Computed values

An ultrathin sheet of H4MgCdO4 was studied in r2SCAN, where its electron affinity (EA) equals 1.21 eV.
Within LDA, an ultrathin sheet of GeS (uniaxial strain of +1.6% in the sheet plane, transverse to the shortest primitive vector, no Poisson relaxation) is found to have an electron affinity (EA) of 3.82 eV.
Within r2SCAN+D4, a sheet of InS is found to have an electron affinity (EA) of 4.49 eV.
An ultrathin sheet of Bi2Te3 (bismuth telluride) was studied in SCAN, where its electron affinity (EA) equals 4.49 eV.
Within HSE06@PBE, an ultrathin sheet of Bi5SbSeTe8 (in-plane ε_xx = ε_yy = -1%) is found to have an electron affinity (EA) of 4.21 eV.
Within HSEsol, an ultrathin sheet of GeCrTe3 is found to have an electron affinity (EA) of 4.41 eV.
Within HSE06, an ultrathin sheet of MoTe2 (molybdenum telluride) is found to have an electron affinity (EA) of 3.63 eV.
An ultrathin sheet of InScTe3 (indium scandium telluride) was studied in LDA (remark: doubtful), where its electron affinity (EA) equals 4.95 eV.
Within HSE06+D3(BJ), an ultrathin sheet of AlI3 (aluminum iodide) is found to have an electron affinity (EA) of 3.58 eV.
Within LDA, an ultrathin sheet of MnCl3 (manganese chloride) is found to have an electron affinity (EA) of 5.94 eV.
Within PBEsol, an ultrathin sheet of SbVC2 (remark: doubtful) is found to have an electron affinity (EA) of 5.33 eV.
An ultrathin sheet of HfO2 (hafnium oxide) was studied in HSE06@PBE, where its electron affinity (EA) equals 2.74 eV.
An ultrathin sheet of GaAlAu2Se2Te2 was studied in PBEsol (remark: doubtful), where its electron affinity (EA) equals 5.18 eV.
Within HSE06@PBE, an ultrathin sheet of PbSnCl4 (lead tin chloride) is found to have an electron affinity (EA) of 4.09 eV.
Within r2SCAN+D4, a sheet of In2SeS (remark: doubtful) is found to have an electron affinity (EA) of 4.26 eV.
Within PBE, an ultrathin sheet of BN (uniaxially strained by +1.2% along a shortest lattice vector) is found to have an electron affinity (EA) of 1.21 eV.
Within HSE06@PBE, an ultrathin sheet of ordered GaSe0.5S0.5 is found to have an electron affinity (EA) of 3.62 eV.
Within LDA, an ultrathin sheet of GeSb2Se4 (in-plane ε_xx = ε_yy = -1%) (remark: doubtful) is found to have an electron affinity (EA) of 5.67 eV.
An ultrathin sheet of ordered MoS1.5Se0.5 was studied in HSEsol (remark: doubtful), where its electron affinity (EA) equals 3.75 eV.
Within r2SCAN, an ultrathin sheet of ordered MoS1.5Te0.5 (remark: doubtful) is found to have an electron affinity (EA) of 3.66 eV.
Within LDA, an ultrathin sheet of Mn2AsPS6 (in-plane ε_xx = ε_yy = +6%) (remark: doubtful) is found to have an electron affinity (EA) of 5.79 eV.
Within r2SCAN+rVV10, an ultrathin sheet of In2S3 (indium sulfide) is found to have an electron affinity (EA) of 5.82 eV.
Within PBE, a sheet of GeSc2Te4 is found to have an electron affinity (EA) of 4.49 eV.
Within SCAN, an ultrathin sheet of GaN (gallium nitride) is found to have an electron affinity (EA) of 2.95 eV.
Within LDA, an ultrathin sheet of In2SbAsSe3Te3 is found to have an electron affinity (EA) of 5.02 eV.
An ultrathin sheet of SnO (tin oxide) (in-plane ε_xx = ε_yy = -2%) was studied in PBEsol, where its electron affinity (EA) equals 2.64 eV.
Within HSE06, an ultrathin sheet of CoNbS4 (cobalt niobium sulfide) (uniaxially strained by +1.5% along a shortest lattice vector) (remark: doubtful: the step to a band edge, which was taken from another method's bands, may not hold here) is found to have an electron affinity (EA) of 5.00 eV.
An ultrathin sheet of BiSbSeTe2 was studied in HSE03 (remark: doubtful), where its electron affinity (EA) equals 4.45 eV.
Within HSE06, an ultrathin sheet of BiSc2SbSe4Te2 (in-plane ε_xx = ε_yy = +1%) (remark: doubtful) is found to have an electron affinity (EA) of 3.20 eV.
An ultrathin sheet of GeSb2SeTe3 (uniaxial strain ε_yy = +1.2%, y in-plane and ⊥ shortest lattice vector) was studied in PBEsol (remark: doubtful), where its electron affinity (EA) equals 5.11 eV.
An ultrathin sheet of ordered PtS0.5Se1.5 (in-plane ε_xx = ε_yy = +1.2%) was studied in PBEsol (remark: doubtful), where its electron affinity (EA) equals 4.62 eV.
Within LDA, an ultrathin sheet of TiS2 (titanium sulfide) (in the unit cell of SnS2) is found to have an electron affinity (EA) of 5.93 eV.